Simulation summary

Task: estimate the GGA-PBEsol result for hexagonal Gd2O3 (P-3m1).
Answer: total magnetic moment per atom 2.80 Bohr magnetons per atom

Q: What does PET-OMat-S (machine-learned potential) give for SnCdSeS (R-3m) (4 + 4 superlattice)?
A: The E_f is -0.45 eV/atom.

Task: estimate the GGA-PBE result for TaMoAs2 (P21/m).
Answer: E_f -0.34 eV/atom

Task: estimate the DFT-LDA result for TaWMo (Fmm2).
Answer: near-Fermi-level density of states (DOS, window half-width ≈ 0.4 eV) 0.497 states/eV per atom

Q: What does HSE06 hybrid DFT give for a 2D sheet of WTe2 (bilayer, 0° twist, Te at the hollow site) (remark: doubtful)?
A: The IP is 4.98 eV.

Q: What does PET-OMAD-S+D3(BJ) (machine-learned potential) give for CuPt-ordered GaAlAs2?
A: The V/N is 22.1 Å³ per atom.

Task: estimate the PBE+D3 result for LaSiGe (I-4m2) ((1+1) SL).
Answer: near-Fermi-level density of states (DOS, window half-width ≈ 0.4 eV) 0.459 states/eV per atom

Task: estimate the Stillinger-Weber (force field) result for HgZnSeTe (Pmm2).
Answer: V/N 28.0 Å³ per atom